Task: estimate the optB88-vdW result for AuGaS2 (I-42d) (remark: without LO-TO splitting).
Answer: highest-frequency Γ mode without LO–TO splitting 346 cm-1

Task: estimate the r2SCAN+rVV10 result for HgSnSe (Cmme) (-2% biaxial strain in the (001) plane) (remark: without LO-TO splitting).
Answer: highest-frequency Γ mode without LO–TO splitting 140 cm-1

Q: What does SevenNet-0+D3(BJ) (machine-learned potential) give for ZnBi2Te (R3m) (remark: without LO-TO splitting)?
A: The highest-frequency Γ mode without LO–TO splitting is 191 cm-1.

Task: estimate the SevenNet-0 (machine-learned potential) result for CsCdBi (P4/nmm) (remark: doubtful: it relaxed to a cell whose proportions differ from the given one's by over 8%; without LO-TO splitting).
Answer: highest-frequency Γ mode without LO–TO splitting 101 cm-1

Task: estimate the MEAM (force field) result for D022 VPt3 (I4/mmm) (+3% biaxial strain in the (100) plane) (remark: without LO-TO splitting).
Answer: highest-frequency Γ mode without LO–TO splitting 442 cm-1

Task: estimate the PET-OMat-S (machine-learned potential) result for Ni2AgAl3 (P4/mmm) (remark: without LO-TO splitting).
Answer: highest-frequency Γ mode without LO–TO splitting 337 cm-1

Q: What does GGA-PBEsol give for CsKAs2O4 (C2) (on the lattice of CsKSb2O4) (remark: without LO-TO splitting)?
A: The highest-frequency Γ mode without LO–TO splitting is 681 cm-1.

Task: estimate the MACE-MPA-0 (machine-learned potential) result for Zn3GaAlO6 (R3m) (remark: without LO-TO splitting).
Answer: highest-frequency Γ mode without LO–TO splitting 658 cm-1

Task: estimate the GGA-PBEsol result for B2PAs (Pmc2_1) (+1.2% biaxial strain in the (001) plane) (remark: without LO-TO splitting).
Answer: highest-frequency Γ mode without LO–TO splitting 757 cm-1

Q: What does rVV10 give for GaClBr2 (P1) (on the lattice of InClBr2) (remark: without LO-TO splitting)?
A: The highest-frequency Γ mode without LO–TO splitting is 243 cm-1.

Q: What does GGA-PBEsol give for Rb3K3Hg3Te2Se (Imm2) (at 4 GPa) (remark: without LO-TO splitting)?
A: The highest-frequency Γ mode without LO–TO splitting is 152 cm-1.

Task: estimate the MACE-MPA-0 (machine-learned potential) result for In2AlPSb2 (I-4m2) (remark: without LO-TO splitting).
Answer: highest-frequency Γ mode without LO–TO splitting 302 cm-1

Q: What does HSE12s give for hcp Au (P6_3/mmc) (+1% uniaxial strain along [11-20]) (remark: doubtful: the k-mesh, or the interpolation on it, may be too coarse; without LO-TO splitting)?
A: The highest-frequency Γ mode without LO–TO splitting is 140 cm-1.

Q: What does GGA-PBEsol give for FeGeN2 (P6_3/mmc) (remark: without LO-TO splitting)?
A: The highest-frequency Γ mode without LO–TO splitting is 728 cm-1.

Task: estimate the GGA-PBEsol result for Ga5AlN4Sb2 (Pmm2) (remark: without LO-TO splitting).
Answer: highest-frequency Γ mode without LO–TO splitting 674 cm-1

Task: estimate the PET-OMAD-S (machine-learned potential) result for Mo6PtRh (Pm-3) (remark: without LO-TO splitting).
Answer: highest-frequency Γ mode without LO–TO splitting 249 cm-1

Task: estimate the vdW-DF2 result for BaSrTa2O6 (P4/mmm) (remark: without LO-TO splitting).
Answer: highest-frequency Γ mode without LO–TO splitting 597 cm-1

Task: estimate the r²SCAN result for Sc4P3Se (Pm-3m) (remark: without LO-TO splitting).
Answer: highest-frequency Γ mode without LO–TO splitting 311 cm-1

Q: What does GGA-PBEsol give for Sc2HfTe4 (Cmmm) (+2% biaxial strain in the (001) plane, other dimensions held) (remark: without LO-TO splitting)?
A: The highest-frequency Γ mode without LO–TO splitting is 221 cm-1.

Q: What does SevenNet-l3i5 (machine-learned potential) give for LiSr2NTe (P4/mmm) (remark: without LO-TO splitting)?
A: The highest-frequency Γ mode without LO–TO splitting is 444 cm-1.

Q: What does GGA-PBEsol give for ZnTi5 (P-6m2) (remark: without LO-TO splitting)?
A: The highest-frequency Γ mode without LO–TO splitting is 255 cm-1.

Task: estimate the PET-OMat-S+D3(BJ) (machine-learned potential) result for CsLiHgSe2 (I-4m2) (remark: without LO-TO splitting).
Answer: highest-frequency Γ mode without LO–TO splitting 271 cm-1

Task: estimate the SevenNet-l3i5 (machine-learned potential) result for La3Zn2Al (P4/mmm) (remark: without LO-TO splitting).
Answer: highest-frequency Γ mode without LO–TO splitting 189 cm-1

Q: What does rVV10 give for HfSn2S6 (R-3) (at 0.5 GPa) (remark: without LO-TO splitting)?
A: The highest-frequency Γ mode without LO–TO splitting is 314 cm-1.